Computed values

Crystal & Space group & System & Method & Remark & Result \\
\hline
Ga$_4$AlAsBi$_4$ & R3m & lattice parameters set to Ga$_4$AlAsSb$_4$ values & HSE06 & - & theoretical energy band gap 0.00 eV \\
Y$_3$Sc$_2$AlN$_6$ & P4/mmm & - & PBEsol & - & second-order elastic constant C$_{44}$ 140.5 GPa; Hill-averaged Poisson ratio 0.202; v$_L$ (polycrystal) 8.450 km s⁻¹; isotropic aggregate V$_S$ 5.162 km s⁻¹; Debye temperature from elastic wave velocities 730.4 K \\
Hf$_3$C$_2$N & P$\bar{3}$m1 & +3.6% shear deformation between [0001] and [1$\bar{1}$00] & MS-B86bl & - & DOS within ~0.2 eV of E$_F$ 0.153 states/eV per atom; strain energy 9.863 meV/atom; shear component of the stress tensor 7.371 GPa \\
Fe$_2$CoIr$_6$ & P$\bar{3}$1m & (0001)-plane biaxial strain: +4.5% & HSE06 & doubtful: the cell isn't fully relaxed & DOS within ~0.2 eV of E$_F$ 0.481 states/eV per atom; spin polarisation in the vicinity of the Fermi level 21.17 %; maximum spin magnetic moment on a single atom 3.617 μ_B; strain energy 98.30 meV/atom; average in-plane normal stress (+ tensile, − compressive) 21.61 GPa \\
Pd3PtNi4Ge2Si2 & I4mm & - & PBEsol & - & formation energy per atom -0.60 eV/atom \\
InGeI$_2$Br & Cm & - & HSE06 & - & theoretical energy band gap 2.06 eV \\
Ni$_4$GaAs$_3$ & P$\bar{6}$m2 & - & PBEsol & - & formation energy per atom -0.34 eV/atom \\
As4Se3Te3 & Cm & -2% biaxial strain in the (100) plane & r2SCAN+D3(BJ) & - & strain energy 7.067 meV/atom; average in-plane normal stress (+ tensile, − compressive) -2.300 GPa \\
K$_2$TlAsCl$_6$ & R3 & - & HSE06 & - & formation energy per atom -1.33 eV/atom \\
Ta10ZrV & C2/m & - & HISS & - & theoretical energy band gap 0.00 eV \\
MnGa$_2$ & P6/mmm & - & HISS & - & net spin moment 0.00 μB per atom \\
matlockite-type BaFCl & P4/nmm & - & PBEsol & without LO-TO splitting & maximum zone-center phonon frequency (no LO-TO splitting) 283 cm⁻¹ \\